TASK predicts that SiBr₄ (I4̄3m) has a reciprocal of the direction-averaged inverse hole effective mass of 2.361 m₀.

r2SCAN+D3(BJ) gives RuBi₄Br₂ (I4/m) ((110) biaxial strain, ε = +1%) (remark: doubtful: the cells may differ in a second way, such as a distortion that only some of them made, so their differences needn't come from the stated change) a reciprocal of the direction-averaged inverse hole effective mass of 2.675 m₀, a strain energy of 0.224 meV/atom and a mean in-plane stress (negative in compression) of 0.259 GPa.

DFT-PBEsol predicts that Ag₂MgI₄ (Cmmm) (remark: doubtful) has a reciprocal of the direction-averaged inverse hole effective mass of 0.372 m₀.

DFT-PBEsol predicts that BaMgPH (P4/nmm) has a reciprocal of the direction-averaged inverse hole effective mass of 0.534 m₀, a Voigt–Reuss–Hill shear modulus of 28.14 GPa, an aggregate Young's modulus Y (VRH) of 69.09 GPa, an elastic constant C11 of 101.4 GPa and an elastic constant C12 of 14.68 GPa.

DFT-r2SCAN predicts that CaSiBr6 (R-3) (remark: doubtful) has a reciprocal of the direction-averaged inverse hole effective mass of 2.540 m₀.

r2SCAN+D4 gives Na2UO4 (Pbam) a reciprocal of the direction-averaged inverse hole effective mass of 3.318 m₀.

r2SCAN+rVV10 gives C24H16N2 (P21/c) a reciprocal of the direction-averaged inverse hole effective mass of 3.169 m₀.

HSE06+D3 gives dry ice (CO₂) (+3% uniaxial deformation along [110]) (remark: doubtful) a reciprocal of the direction-averaged inverse hole effective mass of 4.947 m₀.

rSCAN gives GaS (R-3m) a reciprocal of the direction-averaged inverse hole effective mass of 0.521 m₀.

rVV10 gives PbZnTe₂ (R3m) ((0001) biaxial strain, ε = +1%) a reciprocal of the direction-averaged inverse hole effective mass of 0.344 m₀, a strain energy of 1.242 meV/atom and a mean in-plane stress (negative in compression) of 0.546 GPa.

r2SCAN+D3(BJ) gives COS (R3m) (at p = 3 GPa) a reciprocal of the direction-averaged inverse hole effective mass of 2.626 m₀.

r2SCAN-L gives Sn₄TeS₇ (P3m1) ((0001) biaxial strain, ε = +3%) (remark: doubtful) a reciprocal of the direction-averaged inverse hole effective mass of 4.319 m₀.

HSEsol gives LaCr₂AlO₆ (R3) (remark: not the ground state; doubtful) a reciprocal of the direction-averaged inverse hole effective mass of 2.792 m₀.

rSCAN predicts that BaMg₂P₂O₈ (P3̄) ((0001) biaxial strain, ε = -3%) (remark: doubtful) has a reciprocal of the direction-averaged inverse hole effective mass of 8.390 m₀.

BLYP gives KHgTlCl6 (P312) (remark: doubtful) a reciprocal of the direction-averaged inverse hole effective mass of 3.438 m₀.

r2SCAN+D3(BJ) gives LaFCl₂ (R3m) a reciprocal of the direction-averaged inverse hole effective mass of 1.141 m₀.

DFT-HSE06 predicts that LiLa₂FeO₆ (R3̄) ((112̄0)-plane biaxial strain: -3%, cell clamped out of plane) (remark: not the ground state) has a reciprocal of the direction-averaged inverse hole effective mass of 1.280 m₀, a maximum site-projected spin moment of 2.631 Bohr magnetons, a strain energy of 22.01 meV/atom and a mean in-plane stress (negative in compression) of -11.44 GPa.

r2SCAN+D3(BJ) gives C6N6O3 (P21) (at 4 GPa) (remark: doubtful) a reciprocal of the direction-averaged inverse hole effective mass of 3.125 m₀.

GLLB-SC predicts that AlGa₃O₆ (R3) has a reciprocal of the direction-averaged inverse hole effective mass of 1.686 m₀.

DFT-r2SCAN predicts that KGdSSe (R3m) has a reciprocal of the direction-averaged inverse hole effective mass of 0.494 m₀, a Voigt–Reuss–Hill shear modulus of 27.32 GPa, an aggregate Young's modulus Y (VRH) of 66.94 GPa, an elastic constant C11 of 85.20 GPa, an elastic constant C12 of 21.11 GPa and an elastic constant C13 of 21.89 GPa.

AM05 predicts that B4SbAsP2 (Pm) (+1.5% shear strain between [010] and [001]) (remark: doubtful: the gap is so narrow that the bands may be inverted) has a reciprocal of the direction-averaged inverse hole effective mass of 0.340 m₀.

SOGGA gives C₁₆H₄₈Ge₄Al₂P₂ (P1̄) (remark: doubtful) a reciprocal of the direction-averaged inverse hole effective mass of 3.431 m₀.

DFT (LDA) gives SrSbS₄ (P1̄) a reciprocal of the direction-averaged inverse hole effective mass of 0.947 m₀.

mTASK gives CsCrTeO6 (P312) (at 5 GPa) (remark: doubtful) a reciprocal of the direction-averaged inverse hole effective mass of 3.339 m₀.